Calculated properties

- the reaction OBO* → BO* + O* on Ru(0001): r2SCAN+rVV10//rev-vdW-DF2 (remark: not checked against measurements) reaction energy at infinite separation of the adsorbed species 0.00 eV
- N2* → 2 N* on Si-precovered Mo(110) (16.9 Si/nm²), surface cell area 1.12 nm²: rev-vdW-DF2 (remark: not checked against measurements) reaction energy at infinite separation of the adsorbed species -1.54 eV